Simulation summary

Formula  Case  Functional  Remark  Result
CH<sub>3</sub>OH adsorbed on Ir(111) already carrying 9.7 O adatoms per square nanometre  lateral cell area: 1.03 nm²  rev-vdW-DF2  this method missed its lab check on clean surfaces; the layer rearranges into a higher form than its reference, and a lower one may exist; the search may have missed a lower arrangement of the layer  adsorption energy (negative if bound) -0.61 eV; change in adsorption energy from the clean surface (positive if weaker) 0.09 eV
SiH(CH<sub>3</sub>)<sub>3</sub> on CH<sub>3</sub>-precovered Mo(110) (7.1 CH<sub>3</sub>/nm²)  lateral cell area: 1.12 nm²  r²SCAN+rVV10//rev-vdW-DF2  the same calculation in rev-vdW-DF2 missed its lab check on clean surfaces  adsorption energy (negative if bound) -0.39 eV